Computed values

r2SCAN predicts that Y₄Pd₃Al in Pmm2 has a states at the Fermi level per eV per atom of its element (Y 4d) of 0.82, a states at the Fermi level per eV per atom of its element (Pd 4d) of 0.095 and a states at the Fermi level per eV per atom of its element (Al 3p) of 0.57.

r2SCAN predicts that Mn₃Co₅ in Cmmm has a mean Bader charge (Mn) of 0.45 e and a mean Bader charge (Co) of -0.27 e.

r2SCAN gives Y₃MgCu₄ in R-3m a resistivity times mean free path along worst axis of 14.6 ×10⁻¹⁶ Ω m².

r2SCAN gives NiRuSi₂ in P2₁ an absorption of a small sphere in water (400 to 700 nm) of 8.6 μm²/μm³ and an absorption of a small sphere in water (700 to 1350 nm) of 3.9 μm²/μm³.

HSE06 gives NaEuTlSn in F-43m a calculated band gap of 0.05 eV.

r2SCAN gives AmP₂O₇ in Pca2₁ a magnetisation of 0.37 T.

r2SCAN+rVV10 predicts that P4O6Se in P21/c has a volume of 16.0 Å³/atom.

r2SCAN gives FeCoAs₄ in P2/m a mean spins with what they induce (Fe) of 0.61 μB and a mean spins with what they induce (Co) of 0.63 μB.

r2SCAN gives Ba₃SrAg in P2₁/m an energy of formation of -0.08 eV/atom.

r2SCAN gives SrYMg₆ in Amm2 an electrons per atom (filled shells, Y 4d) of 2.8 and a band centre from the Fermi level (filled shells, Y 4d) of -1.06 eV.

r2SCAN gives Y₂IrB₁₀ in Pbam a field gradient Vzz (Y) of 3.08 ×10²¹ V/m² and a field gradient's asymmetry (Y) of 0.18.

r2SCAN + SOC predicts that Tl₃Mg₂Cl₇ in Cmmm has a valence spin splitting of 0.00 meV, a valence spin splitting coefficient α of 0.00 eV Å, a conduction spin splitting of 0.00 meV and a conduction spin splitting coefficient α of 0.00 eV Å.

r2SCAN gives Ti₆AlGe in P-6m2 a unscreened plasma energy of free electrons of 2.45 eV, a least unscreened plasma energy over polarisations of 2.14 eV, a lowest plasmon of 16.89 eV, a sunlight absorbed by an opaque piece of 42 %, a daylight through a 10 nm film of 19 % and a width of hyperbolic range of 0.00 eV.

HSE06 gives C10H6Ag2N10O6 in C2/c a calculated band gap of 1.95 eV.

r2SCAN gives Ba₂Cd(OH)₆ in P2₁/c an electron density of states mass of 0.42 m_e, an effective density of conduction states at 300 K of 6.8e+18 per cm³, a distance to the next conduction band of 1.90 eV, a hole mass of 5.3 m_e, a hole density of states mass of 5.1 m_e and an effective density of valence states at 300 K of 2.9e+20 per cm³.

r2SCAN+rVV10 gives Cs₃VS₄ in Pnma a shear modulus of 6.9 GPa, a Young's modulus of 18.6 GPa, a Poisson ratio of 0.34, a density of 3.58 g/cm³, a hydrostatic bulk modulus of 20.0 GPa and a universal anisotropy index of 0.36.